Simulation summary

Within LDA, wurtzite GaN:O with 12.5% anion-site substitution and 4.17% of cation sites vacant for charge compensation (unstrained Ga₄₆N₄₂O₆ supercell) (remark: not checked against measurements) is found to have an electromechanical coupling kt² of 1.9 %.
A freestanding 4.02 nm (100) film of TiN (space group Fm3̄m) (19 atomic layers thick, [011] transport direction, T = 300 K) was studied in PBEsol on rescaled r2SCAN geometries (remark: not checked against measurements), where its ballistic conductance per width (Fermi level shifted by -0.2 eV) equals 59.0 G₀/nm, its ballistic conductance per width (Fermi level shifted by -0.1 eV) equals 60.8 G₀/nm, its ballistic conductance per width (Fermi level shifted by +0.1 eV) equals 64.5 G₀/nm and its ballistic conductance per width (Fermi level shifted by +0.2 eV) equals 67.4 G₀/nm.
Within r2SCAN+rVV10, α-In₂Se₃-like monolayer Ga₂Se₃ (under -4% biaxial strain, relaxed from a polar initial structure, fourfold-coordinated metal at the bottom and sixfold-coordinated metal on top) (remark: not checked against measurements) is found to have a lattice constant of 3.625 Å, a thickness between its outer atomic planes of 6.43 Å, a height of the middle anion above the metals' mean of 0.344 Å, an out-of-plane 2D polarization (positive upward) of -12.19 pC/m, an electrostatic potential step (vacuum above minus below) of -1.376 V and a mean in-plane 2D stress (positive if tensile) of -6.68 N/m.
tetragonal (P42/nmc) ZrO2 with Y on 6.25% of the cation sites and compensating vacancies on 1.56% of the O sites (clamped to the polar phase's (001) plane at 0% biaxial strain, in its own lowest orientation, one quasi-random Zr30Y2O63 cell) was studied in r2SCAN (remark: not checked against measurements), where its computed band gap (counting any defect levels) equals 4.53 eV.
Pb-doped polar orthorhombic Hf₀.₅Zr₀.₅O₂ (Pca2₁) with Pb on 9.38% of cation sites and charge-compensating vacancies on 4.69% of O sites (zero external stress, one Zr₁₅Hf₁₄Pb₃O₆₁ SQS supercell, one domain, index 1 for the long axis and 3 for the polar axis, pointing along P relative to fluorite) was studied in r2SCAN+rVV10 (remark: not checked against measurements), where its piezoelectric constant d33 equals -2.3 pm/V, its piezoelectric constant d31 equals -2.8 pm/V, its piezoelectric constant d32 equals -5.7 pm/V, its piezoelectric constant d15 equals -4.0 pm/V, its piezoelectric constant d24 equals 7.6 pm/V and its piezoelectric constant d33,f of a clamped film (along c) equals -4.79 pm/V.
Within RPBE-D3//r2SCAN+rVV10, SiMe2(NMe2)2 adsorbed on bare monoclinic HfO2(-111) (coverage 0.76 per nm², reacted: split into SiC4H12N (on Hf and O) and C2H6N (on Hf), 1 Si-N bond opened) (remark: not checked against measurements; other products may be lower) is found to have a reactive adsorption energy from the gas (negative if exothermic) of -2.23 eV.
Interstitial Sc in diamond cubic Si (space group Fd-3m) (charge 0, spin 3/2, about Td symmetry, nucleus: Si with 4 Si at 2.34 to 2.35 Å, 4.54 Å from the atom with the most spin, mean of 12 alike) was studied in HSE06 (remark: the ground state is unsure; sensitive to the k-mesh), where its net spin on the atom (in its Voronoi cell) equals 0.017 electrons, its net s spin on the atom (in its PAW sphere) equals 0.002 electrons, its net p spin on the atom (in its PAW sphere) equals -0.002 electrons and its net d spin on the atom (in its PAW sphere) equals 0.002 electrons.
The point defect Liᵢ in B-Ta₂O₅ (Δμi = 0 for all elements, relative to the elemental phases) was studied in HSE06 (remark: a lower state may be missing; not checked against measurements), where its formation energy with Fermi level in mid gap equals -3.27 eV, its most stable charge with Fermi level in mid gap equals 1 e and its formation energy with Fermi level at valence band top (charge +1) equals -5.65 eV.
the gas-phase reaction SiBr4 + NH3 → SiBr3(NH2) + HBr was studied in transition-state theory on CCSD(T)//PBE0-D3(BJ) (remark: not checked against measurements; the barrier from the reactants' complex may be much higher), where its log10 of the rate per molecule in s⁻¹ under 100 Pa of the co-reactant (200 °C) equals -4.2, its log10 of the rate per molecule in s⁻¹ under 100 Pa of the co-reactant (300 °C) equals -3.0 and its log10 of the rate per molecule in s⁻¹ under 100 Pa of the co-reactant (400 °C) equals -2.2.
SiH₂F(ads) → SiH₂(ads) + F(ads) on Si-terminated Mo₃Si(110) was studied in harmonic transition-state theory on optB88-vdW//rev-vdW-DF2 (remark: the same calculation in rev-vdW-DF2 missed its lab check on barriers), where its log10 of the forward rate constant in s⁻¹ (200 °C) equals 8.4, its log10 of the forward rate constant in s⁻¹ (300 °C) equals 9.1, its log10 of the forward rate constant in s⁻¹ (400 °C) equals 9.6 and its log10 of the backward rate constant in s⁻¹ (300 °C, per site at unit coverages) equals 9.3.
I-atom loss on electron ionization of gaseous SiFI₃ (products: SiFI₂⁺ + I + 2 e⁻) was studied in B2GP-PLYP-D3(BJ)//ωB97X-D3(BJ) (remark: not checked against measurements), where its thermochemical threshold energy at 0 K equals 10.48 eV.
monoclinic (P21/c) ZrO2 with Gd on 6.25% of the cation sites, Ce on 3.12% of the cation sites and compensating vacancies on 1.56% of the O sites (stress-free, one quasi-random Zr29Gd2CeO63 cell) was studied in HSE06 on r2SCAN+rVV10 geometries (remark: not checked against measurements; 4f levels left out), where its highest filled level relative to the polar Pca21 phase's (aligned at the anions) equals 0.00 eV and its lowest empty level relative to the polar Pca21 phase's (aligned at the anions) equals 0.04 eV.
A surface Ni atom (bonded to 3 Si, and to N of the adsorbate; level with the adsorbate-free surface's top heavy atom) beside intact adsorbed NO on clean NiSi(010) (Pnma setting, b the shortest axis) (adsorbate coverage of 0.89 per nm²) was studied in PBEsol ΔSCF on r2SCAN+rVV10 geometries (remark: its lab check passed, but had no case like this; the thin slab distorts; the surface is metastable, as it has a lower form; at best metastable, as a reacted form is lower), where its core-level Ni 2p3/2 binding-energy shift (relative to the substrate's own line) equals -0.98 eV.
The etch step (*N)2(*NH)SiF + HF(g) + NH3(g) → (*N)2SiF2···*NH2 + NH3(g) (HF adding across the Si-N back bond (to *NH), with NH3 as the proton's relay) on (0001) surface of β-Si₃N₄ terminated by F (6.0 nm⁻²) and NH (6.0 nm⁻²) (simulation cell of 1.50 nm²) was studied in r2SCAN+rVV10, where its length of the new Si-F bond in the product equals 1.66 Å and its length of the new N-H bond in the product equals 1.02 Å.
A Si atom (in H7NSi3; bonded to 2 H and N, and to 2 W of the surface; Si-N 1.83 Å, Si-surface W 2.51 to 2.70 Å) of reacted trisilylamine (split into H8NSi3 (on W) and H (on W)) on adsorbate-free W(110) (adsorbate coverage of 0.88 per nm²) was studied in PBEsol ΔSCF on r2SCAN+rVV10 geometries (remark: not checked against measurements; other products may be lower), where its core-level Si 2p3/2 binding-energy shift (relative to Si bonded to 3 H and N in gaseous SiH3(NSi2H6), after adding the adsorbate-free surface's work function) equals -2.04 eV.
Within rev-vdW-DF2//r2SCAN+rVV10, aluminum (110) surface, bare before adsorption, with 17.8 × 10¹⁴ H atoms/cm² adsorbed (surface area of 0.90 nm² per cell) (remark: a rebuilt layer, which a real surface needn't reach; r2SCAN+rVV10 missed its lab check on level shifts) is found to have a work function of 4.18 eV and a change in work function from the unmodified surface of -0.08 eV.
Within PBE0-D3(BJ), the gas-phase reaction TeMe2 + NH3 → TeMe(NH2) + CH4 (remark: not checked against measurements; the barrier from the reactants' complex may be much higher) is found to have an activation enthalpy at 298 K (one step, from separated reactants) of 261.4 kJ/mol and an activation entropy at 298 K and 1 bar (one step, from separated reactants) of -146 J/(mol K).
Within r2SCAN ΔSCF on HSE06 geometries, a Ge atom (bonded to 3 Si at 2.37 to 2.42 Å and 1 Ge at 2.38 Å; 3.9 Å from the defect's centre; 4.9 Å into the Si0.75Ge0.25 from the interface) at a Si vacancy (charge -2; 4.8 Å into the Si0.75Ge0.25 from the interface) in a stack of film of SiO₂ on (001) Si₀.₇₅Ge₀.₂₅ fully strained to Si (remark: atoms' shifts narrowly missed their lab check; one small model of the interface; the alloy is an ordered stand-in) is found to have a core-level Ge 2p binding-energy shift (relative to the mean line inside the Si0.75Ge0.25 without the defect) of -0.91 eV.
Within ωB97M-V/SMD//B3LYP-D4, the aqueous cleavage of the Ge-O bond of GeH2(SiH3)-OH (a cluster model of SiGe) by OH⁻ (1 M etchant, 3 more waters treated explicitly, associative channel) (remark: this method missed its lab check) is found to have a gas-phase electronic part of the Gibbs energy barrier at 25 °C of -64.7 kJ/mol, a continuum solvation part of the Gibbs energy barrier at 25 °C of 44.8 kJ/mol, a zero-point part of the Gibbs energy barrier at 25 °C of 4.1 kJ/mol, a thermal enthalpy part of the Gibbs energy barrier at 25 °C of -2.5 kJ/mol and an entropic (-TΔS) part of the Gibbs energy barrier at 25 °C of 57.5 kJ/mol.
An inhibitor layer of (dimethylamino)dimethyl(3,3,3-trifluoropropyl)silane (bound by SiMe2(C2H4CF3)(NMe2) → SiC7H15NF3* + ½ H2) on clean ruthenium (0001) surface (A = 1.57 nm² per cell) was studied in r2SCAN+rVV10 (remark: this method missed its lab check on layers' densities and losses), where its saturation coverage (until sites run out or further molecules gain over 1.3 eV less than the first) equals 1.9 molecules per nm².
Within LDA, orthorhombic Pca2₁ ZrO₂ ((001) film, biaxial in-plane strain of -2%) (remark: not checked against measurements) is found to have a lattice constant a of 5.109 Å, a lattice constant b of 4.916 Å and a lattice constant c of 5.105 Å.
an overlayer of O atoms on TiSi(210) (Si termination, b < c < a) (in-plane cell area 0.97 nm²) was studied in r2SCAN+rVV10//rev-vdW-DF2 (remark: not checked against measurements; the surface itself rearranges; at best metastable in rev-vdW-DF2; lies above a mixture of thinner and denser layers in rev-vdW-DF2; may be too high, as it was run without spin; may be far too high, as forms that rebuild the surface were set aside), where its mean formation energy per adsorbate (17.4 per nm², against O2(g)) equals -3.88 eV.
Within LAK, V₂La₃N₆ (space group I4/mmm) (r2SCAN-optimized geometry) is found to have a ballistic conductance per area (across the (001) plane) of 0.0553 ×10¹⁵ S/m², a ballistic conductance per area (across the (100) plane) of 0.278 ×10¹⁵ S/m², a ballistic conductance per area (across the (110) plane) of 0.294 ×10¹⁵ S/m², a ballistic conductance per area (across the (101) plane) of 0.273 ×10¹⁵ S/m² and a ballistic conductance per area (across the (111) plane) of 0.291 ×10¹⁵ S/m².
Within PBE0-D4//rev-vdW-DF2, the sublimation Al2(C8H15N2)2(Et)4(s) → Al2(C8H15N2)2(Et)4(g) (C8H15N2 has SMILES CCC(C)N=C1CCC[N-]1) (2 formula units per primitive cell of the P21/c molecular crystal) (remark: the same calculation in rev-vdW-DF2 missed its lab check on differences between like compounds) is found to have a static sublimation energy (no vibrations) of 134.1 kJ/mol, a sublimation enthalpy at 298 K (estimated as the static energy minus 2RT) of 129.1 kJ/mol and a D4 dispersion part of the static sublimation energy of 156.5 kJ/mol.